| formula | symmetry | theory | result | measured |
|---|---|---|---|---|
| PF3 | No. 62 | PBE0 | magnetization M 0.00 Bohr magnetons per atom | - |
| Cu | Fm-3m | fully quasi-harmonic phonons in HSE06 (with r2SCAN's k-mesh correction) | mean linear thermal expansivity at T = 300 K from fully quasi-harmonic HSE06 phonons 20.2 10⁻⁶/K | linear thermal expansion coefficient = 17 10⁻⁶/K (mean value) |